At the PBEsol on HSE06 geometries level, a Ni-on-Ga substitution (NiGa) in gallium nitride (charge 0, spin 3/2, about C3v symmetry, nucleus: Ga with 4 N at 1.94 to 1.96 Å, 3.17 Å from the atom with the most spin, mean of 3 alike, the lower in isotropic coupling's size of 2 such) shows a ⁶⁹Ga quadrupole coupling constant of 2.71 MHz and a spin-up minus spin-down electron count in the atom's Voronoi cell of 0.008 electrons.